Computed values

MnSO3·H2O (Ama2) by r2SCAN+U => density 2.76 g/cm³